According to r²SCAN+rVV10 on rev-vdW-DF2 geometries, an ordered monolayer of the carboxylic acid C19H38O2 (R-COOH → RCOO* + H*, R = octadecyl, H* on a surface anion) on unpassivated (10-10) face of wurtzite ZnO (3.98 × 10¹⁴ molecules/cm², 2 per cell) (remark: not checked against measurements) has an energy of reaction per attached molecule starting from the unfunctionalised substrate and the gas (negative if downhill) of -3.69 eV.

According to harmonic transition-state theory on rev-vdW-DF2, the decomposition of *CH3OH to *CH3 and *OH on CH2CHCHCH2-modified Mo(110) (CH2CHCHCH2 coverage 1.8 nm⁻²) (1.12 nm² surface supercell) (remark: this method missed its lab check on clean surfaces' barriers; the layer has a lower arrangement that the search missed; any barrier to entering the layer is left out) has a log10 of the reactive sticking probability at 300 °C, assuming no blocking by the layer of -4.3.

According to PBEsol ΔSCF on r²SCAN+rVV10 geometries, a C atom (in a molecule with no bond to the surface; bonded to 3 H and O) of intact adsorbed Hf(MeCp)2Me(OMe) on α-cristobalite SiO2(101) with 2.4 OSiMe3 and 2.4 OH per nm² (coverage 0.61 per nm²) (remark: not checked against measurements; one of several forms of this termination) has a core-level C 1s binding-energy shift (relative to C bonded to 3 H and O in gaseous Hf(MeCp)2Me(OMe)) of -1.39 eV.

At the r²SCAN on r²SCAN+rVV10 geometries level, a C atom (bonded to 3 H and Al; C-Al 2.00 Å; one of 2 alike) of intact adsorbed AlMe3 on AlN(10-10) with 1 ML of NH2 on Al and 1 ML of H on N (1 ML = one per top-layer atom of that element) (surface concentration Γ = 1.08 nm⁻²) shows a C Bader charge (ground state) of -0.63 e, an atoms-in-molecules (AIM) charge on C with the core vacancy present and its charge counted of -1.32 e and a Bader electrons gained by the adsorbate upon core-hole creation (overestimates the charge transfer) of 0.10.

At the HISS level, Sc_Ga–N_i in wurtzite GaN (P6_3mc) (total spin moment of 1 μB in the +2 charge state and 2 μB in the +1 charge state) (remark: such values missed their lab check) shows a reorganization energy in charge state +2, from the optimized geometry of charge state +1 of 1.24 eV, a Huang–Rhys factor on the q = +2 potential energy surface, starting from the q = +1 structure of 26, an effective harmonic phonon energy of the q = +2 potential energy curve in the +2/+1 configuration coordinate diagram of 44 meV, a reorganization energy in charge state +1, from the optimized geometry of charge state +2 of 1.76 eV, a Huang–Rhys factor on the q = +1 potential energy surface, starting from the q = +2 structure of 27 and an effective harmonic phonon energy of the q = +1 potential energy curve in the +2/+1 configuration coordinate diagram of 64 meV.

At the r²SCAN ΔSCF level, an In atom (neighbours O at 2.09, 2.13, 2.13, 2.16, 2.41 and 2.62 Å; nearest metal In at 3.06 Å; 2.49 Å from the defect) at an O vacancy (charge +2; the missing O was bonded to 4 In; nearest metals In at 2.3 Å, In at 2.5 Å, In at 2.5 Å, In at 2.7 Å and In at 3.7 Å) in am-In2O3 (remark: not checked against measurements; a learned potential made the glass; without the cell's charged background, about 0.2 eV higher per unit of positive charge) shows a ΔBE(In 3d) relative to the In mean in the defect-free film of 0.40 eV.

At the HSE06 hybrid DFT level, freestanding 1T-HfSe2 monolayer with one In adatom (remark: depends on the cell's size; not checked against measurements) shows a binding energy of the free neutral atom to the sheet (positive if bound) of 1.84 eV.

At the r²SCAN+rVV10 level, the Cd_Ge defect in α-GeSe (Pnma) shows a shortest Cd–Se bond length, q = 0 of 2.69 Å, a cadmium displacement from the lattice site in the 0 charge state of 0.47 Å, a shortest Cd–Se bond length, q = -1 of 2.78 Å, a cadmium displacement from the lattice site in the -1 charge state of 0.47 Å, a shortest Cd–Ge bond length, q = -2 of 2.77 Å and a cadmium displacement from the lattice site in the -2 charge state of 0.52 Å.

At the RPBE level, Zn_1 on Ir(111) (adsorption only, no surface reaction) (remark: the same calculation in r2SCAN+rVV10 missed its lab check) shows a binding energy relative to the free atom (positive = bound) of 1.17 eV.

At the HSE06-D3(BJ)//r²SCAN+rVV10 with a CCSD(T) cluster correction level, the etch step H2O2(g) → H2O (near the surface, with no covalent bond to it) + O (on the site's own Si and its neighbour H), with the surface's Si-H parted (the first reaction of H2O2 near the Si-Si back bond of (*Si)(*SiH)2SiH) on H-covered Si(110) with one adatom bound to each topmost Si (1.25 nm² supercell) (remark: not checked against measurements) shows a ΔE_ads prior to reaction (< 0 when bound) of -0.17 eV and a product energy minus the sum of the isolated reactant energies of -4.52 eV.

According to r2SCAN meta-GGA, the (100) surface of VC (vanadium carbide) (Fm-3m) (16.6 Å thick slab, relaxed (1×1) surface cell, cleaved between planes 2.07 Å apart, both surfaces terminated by V and C, C atom 2.09 Å below the topmost atom) has a vertical shift from the bulk lattice site (positive towards the vacuum) of 0.01 Å, a lateral displacement relative to the bulk-terminated position of 0.00 Å, a Bader charge of -1.62 e and a nearest C–V separation of 1.918 Å.

According to TASK on r²SCAN+rVV10 geometries, an MFM capacitor at 0 V (ferroelectric: Pca21 Hf0.5Zr0.5O2 (111), both electrodes: Rh (111)) (6 cation planes thick, ordered alloy, fcc Rh strained to fit the film, abrupt single-domain model, polarization counted from cubic fluorite, with 1/2 O removed for each outermost cation at its top interface, polarized away from the top interface) (remark: not checked against measurements) has an out-of-plane electric field in the film (negative when opposite to the polarization) of 2.7 MV/cm.

At the r2SCAN meta-GGA level, F on O's site next to Y on Al's site in α-Al2O3 (R-3c) (charge -1, atom: F with 1 Al at 1.72 Å and 1 Y at 2.14 Å, part of the defect) shows a net Bader charge on F in the ground state of -0.91 e.

At the ωB97X-D3(BJ) level, the gas-phase transition state of ReCl5 + SiH3N(CH3)2 -> Re(N(CH3)2)Cl4 + SiH3Cl (ligand exchange) (reaction in the triplet state) shows a distance between the Si and Cl atoms of the bond being made of 2.24 Å and a Mayer bond order of the incipient Si···Cl bond of 0.72.

At the r2SCAN meta-GGA level, a Zn atom (bonded to 4 O; 3.39 Å from the defect) at an O vacancy with one H 3.5 Å away (charge -1; as H on metal; the missing O was bonded to 3 In and 1 Zn; the metals nearest to the vacant site are Zn at 1.5 Å, Zn at 1.7 Å, Zn at 1.8 Å, Zn at 2.4 Å and Zn at 3.2 Å) in amorphous InGaZnO4 (remark: not checked against measurements; a learned potential made the glass; metals trap two of the electrons, and in HSE06 such forms are almost never as stable as charge +1; includes a lasting rearrangement of the glass; without the cell's charged background, about 0.2 eV higher per unit of positive charge; with the core hole its sign may differ) shows an initial-state contribution to the Zn 1s binding energy shift from the average over Zn atoms in the defect-free film of -0.02 eV and a change in the atom's initial-state Zn 1s binding energy on introducing the defect of 0.03 eV.

At the DD-PBE0 on HSE06 geometries level, F_O–F_O in ferroelectric orthorhombic HfO2 (charge -1, spin 1/2, on the O site with 3 Hf at a mean 2.10 Å and the O site with 4 Hf at a mean 2.18 Å, about C1 symmetry, nucleus: Hf with 6 O at 2.13 to 2.23 Å and 1 F at 2.30 Å, 3.31 Å from the atom with the most spin) (remark: hardly checked against measurements for such a metal; this charge is never the stable one; the electron may be partly the host's own; the orbital term is left out, and may be large; the isotropic part lacks core polarization) shows a ¹⁷⁷Hf isotropic hyperfine parameter a_iso of -27.1 MHz and a dipolar ¹⁷⁷Hf hyperfine coupling constant T (A∥ = a_iso + 2T) of 2.46 MHz.

According to LAK ΔSCF on r²SCAN geometries, a Ga atom (with a share of the trapped electrons; neighbours O at 1.92, 2.01 and 2.02 Å; nearest metal Zn at 2.70 Å; 1.53 Å from the defect) at an O vacancy holding one H (charge -1; as H on metal; the missing O was bonded to 1 Ga and 2 Zn; nearest metals Ga at 1.5 Å, Zn at 1.5 Å, Zn at 1.9 Å, Zn at 3.1 Å and Zn at 3.2 Å) in amorphous Ga-Zn oxide (Ga:Zn = 1:5) (remark: not checked against measurements; a learned potential made the glass; it may ionize in a larger cell; metals trap two of the electrons, and in HSE06 such forms are almost never as stable as charge +1; without the cell's charged background, about 0.2 eV higher per unit of positive charge) has a ΔBE(Ga 2p) relative to the Ga mean in the defect-free film of -0.69 eV.

At the r²SCAN+rVV10//rev-vdW-DF2 level, the decomposition of CH2* to CH* and H* on the Sc/Si-terminated (010) surface of ScSi indexed with c < a < b (remark: not checked against measurements) shows a reaction energy for separately adsorbed reactants and products of -0.21 eV.

At the TASK level, interstitial Si near the interface of HfO2/SiO2 on Si(001) (0.4 Å into the amorphous SiO2 from interface 2, the first interface of SiO2 with HfO2, bonded to 3 O + 1 Si at charge +2, bonded to 3 O + 1 Si at charge 0) (remark: one site in one model; shallow levels aren't counted; includes a wider rearrangement of the stack) shows a stable charge state throughout the Si band gap of 2 e.

According to harmonic transition-state theory on r²SCAN+rVV10//rev-vdW-DF2, the reaction HfH(cyclo[CCHCHCHCH])(NH)Cl* → HfH(NH)Cl* + cyclo[CCHCHCHCH]* on Hf/N-terminated HfN(100) (remark: the same calculation in rev-vdW-DF2 missed its lab check on barriers; the saddle has no imaginary mode on a rigid slab; an earlier saddle may be higher) has a log10(k1/s⁻¹), forward step, T = 200 °C of 1.0, a log10(k1/s⁻¹), forward step, T = 300 °C of 3.1, a log10(k1/s⁻¹), forward step, T = 400 °C of 4.5 and a lg(k_rev/s⁻¹) at 300 °C, site-normalised, unit coverages of 11.4.

According to DD-PBE0 on HSE06 geometries, B_Si–Mg_Si in β-Si3N4 (charge -2, spin 1/2, about Cs symmetry, nucleus: N with 1 B at 1.56 Å, 1 Si at 1.74 Å and 1 Mg at 2.00 Å, with the most spin) has an a_iso(¹⁴N) of 27.1 MHz, an axial part b of the ¹⁴N hyperfine interaction (A∥ = a_iso + 2b) of 38.2 MHz, a ¹⁴N NQCC of 5.08 MHz and a spin-up minus spin-down electron count in the atom's Voronoi cell of 0.792 electrons.

According to r2SCAN meta-GGA, As-substituted InSb (F-43m, 3.12% As occupancy on the Sb site, 4.5×10²⁰ cm⁻³) (periodic doping, neutral charge state, lattice vectors held at pristine r2SCAN+rVV10 values, SOC off) (remark: not checked against measurements) has a doping-induced valence band edge shift (aligned at the host cores) of -0.017 eV, a Bloch spectral weight of the VB edge of 99 %, a percentage contribution of arsenic to the valence band maximum (VBM) of 1.3 %, a doping-induced conduction band edge shift (aligned at the host cores) of -0.084 eV, a remaining spectral weight at the bottom of the conduction band of 96 % and a proportion of the CBM wavefunction residing on As of 1.8 %.

According to r2SCAN meta-GGA, a free-standing 3.22 nm thick (010) film of ZrSi2 (Cmcm) (21 atomic layers, both faces Si-terminated and cut 2.14 Å above the next Zr layer, 300 K, current along [001]) (remark: not checked against measurements) has a width-normalised Sharvin conductance GSh/W of 16.0 G₀/nm, a ballistic conductance per unit area of 0.384 ×10¹⁵ S/m², a ratio of ballistic conductance per cross-sectional area to that of the bulk of 1.03 and a conductivity normalised by its bulk value at the same constant τ of 0.916.

According to ωB97M-V/SMD//B3LYP-D4 with 12 explicit outer waters plus a DLPNO-CCSD(T) correction found without them, the aqueous equilibrium [Ru(C2O4)(H2O)4] ⇌ [Ru(C2O4)(OH)(H2O)3]⁻ + H⁺ (ligand, in any protonation state: oxalate) (remark: the same calculation in ωB97M-V/SMD missed its lab check; the method's mean absolute error on like measurements is 1.9 log units) has a pKa (25 °C) of 10.3.

According to CCSD(T) with measured sublimation enthalpies, the reaction Cu(hfac)(vtms)(g) + 8/3 NH3(g) → Cu(s) + vtms(g) + 3/2 C2H2(g) + 2 CO(g) + 4/3 N2(g) + 6 HF(g) (hfac: hexafluoroacetylacetonate, vtms: vinyltrimethylsilane, SiC5H12) has a heat of reaction at 298 K (ΔH) of 2.44 eV.

According to harmonic transition-state theory on RPBE//rev-vdW-DF2, the reaction Co(tmeda)Cl2* → Co(CH3N(CH2)CH2CH2N(CH3)CH3)Cl2* + H* on Si-terminated CoSi2(111) precovered with 8.1 Cl per nm² (1.49 nm² cell, tmeda: tetramethylethylenediamine) (remark: the barrier may be far too high, as the path may not begin at the reactant's lowest pose; the surface itself rearranges; may be too fast, as any rise to the separated fragments isn't counted) has a log10 of the reactive sticking probability at 300 °C, assuming no blocking by the layer of -36.2.

At the r2SCAN meta-GGA level, an O atom (bonded to 3 Zn; to 4 Zn without the defect; 3.69 Å from the defect) at an O vacancy (charge 0; the missing O was bonded to 1 Ga and 2 Zn; nearest metals Zn at 1.6 Å, Zn at 1.6 Å, Ga at 1.6 Å, Zn at 3.3 Å and Zn at 3.4 Å) in gallium zinc oxide (amorphous, 1 Ga per 2 Zn) (remark: such values missed their lab check; a learned potential made the glass) shows an oxygen-17 quadrupolar coupling C_Q of 3.00 MHz and an EFG tensor asymmetry of 0.08.

At the PW6B95-D3(BJ)//ωB97X-D3(BJ) level, the gas-phase protolysis Al(CH3)2(OH) + H2O → Al(CH3)(OH)2 + CH4 (remark: the same calculation in ωB97M-V missed its lab check on activation energies) shows a ΔH‡(298 K) relative to separated reactants on the singlet surface of -9.0 kJ mol⁻¹.

According to G0W0@ωB97X-D3(BJ)//ωB97X-D3(BJ), gaseous PEt3 (name: triethylphosphine) (remark: not checked against measurements) has a binding energy of occupied level 10 counted down from the HOMO, degenerate levels counted once of 20.2 eV, a binding energy of occupied level 11 counted down from the HOMO, degenerate levels counted once of 21.4 eV, a binding energy of occupied level 12 counted down from the HOMO, degenerate levels counted once of 24.1 eV and a binding energy of occupied level 13 counted down from the HOMO, degenerate levels counted once of 24.8 eV.

According to LAK on r²SCAN geometries, an O atom (bonded to 2 In and 2 Zn; 2.99 Å from the defect) at an O vacancy (charge 0; the missing O was bonded to 1 In and 2 Zn; nearest metals Zn at 1.8 Å, In at 1.8 Å, Zn at 1.8 Å, In at 3.4 Å and In at 3.4 Å) in amorphous In-Ga-Zn oxide (In:Ga:Zn = 1:3:2) (remark: such values missed their lab check; a learned potential made the glass) has an oxygen-17 quadrupolar coupling C_Q of -0.73 MHz.

According to r2SCAN meta-GGA, an O atom (bonded to 1 In and 2 Ga; 2.59 Å from the defect) at an O vacancy holding one H (charge -1; as H on metal; the missing O was bonded to 1 In and 2 Ga; nearest metals In at 1.8 Å, Ga at 1.8 Å, Ga at 2.4 Å, Ga at 3.2 Å and Ga at 3.3 Å) in amorphous 1:4:1 indium-gallium-zinc oxide (remark: not checked against measurements; a learned potential made the glass; metals trap two of the electrons, and in HSE06 such forms are almost never as stable as charge +1; without the cell's charged background, about 0.2 eV higher per unit of positive charge; with the core hole its sign may differ) has an initial-state contribution to the O 1s binding energy shift from the average over O atoms in the defect-free film of 0.27 eV and a change in the atom's initial-state O 1s binding energy on introducing the defect of -0.27 eV.

According to HSE06//r²SCAN+rVV10, the reaction O(surface) + H2S(g) → S(surface) + H2O(g) on initially bare rutile GeO2(110), after replacing 8.4 O per nm² by S (1.07 nm² cell) (remark: not checked against measurements; a rebuilt layer, which a real surface needn't reach; sensitive to the slab's thickness) has an integral reaction energy at this coverage, averaged from zero coverage of 0.12 eV and a mean ΔE_rxn from 5.6 nm⁻² up to this coverage of 0.34 eV.